{"formula": "InAlPAs", "sg": "P3m1, trigonal", "xc": "GGA-PBEsol", "remark": "without LO-TO splitting", "top optical phonon [cm-1]": 378}